| compound | space group | case | method | remark | result |
|---|---|---|---|---|---|
| Ag3Au2Y3 | P-62m | - | LDA | doubtful: it includes the strain energy of another functional's geometry | formation energy per atom -0.57 eV atom⁻¹ |
| BiSb5Se6Te3 | P3m1 | - | HSE06+D3 | - | calculated band gap 0.90 eV |
| Ti2PbGeO6 | Fm-3m | at 8 GPa | B3PW91 | - | mean atomic volume 11.4 Å³/atom |
| Bi2GdO4Cl | P4/mmm | - | PBE0 | - | minimum optical phonon frequency ω_min at the Γ point (imaginary modes negative) 56.30 cm^-1 |
| FeMn3Ti4 | I4/mmm | -0.8% uniaxial strain along [001] | r2SCAN | - | near-Fermi-level density of states (DOS, window half-width ≈ 0.4 eV) 1.072 states/eV per atom; E_strained − E_unstrained 0.904 meV per atom; uniaxial stress (tension positive) -2.558 GPa |
| ZnSiO3 | Amm2 | - | HSE06 | - | conduction-band effective mass 0.43 m₀ |
| Ni8N | Fm-3m | +0.5% uniaxial strain along [001] | rMS-RPBEl | - | net magnetic moment μ 0.36 μB/atom |
| Cu2Rh7Sr3 | R-3m | - | PBEsol | without LO-TO splitting | maximum zone-center phonon frequency (no LO-TO splitting) 272 cm^-1 |
| GeAl2S4 | C2/m | - | vdW-DF-cx | - | harmonic average of the effective mass of holes over crystal directions 0.235 m₀ |
| CrNa3H6 | C2/m | -1.5% biaxial strain in the (001) plane | HSE06 | - | longest center-to-vertex distance in the Na coordination polyhedron 2.428 Å; strain perpendicular to the (001) plane 1.058 % |
| high-temperature hexagonal Al2BaO4 | - | -2.4% biaxial strain in the (0001) plane | r2SCAN | - | E_strained − E_unstrained 11.52 meV per atom; average in-plane stress (tensile positive) -5.082 GPa |
| Be2SbN3 | Cmc21 | - | r2SCAN | - | calculated band gap 2.32 eV |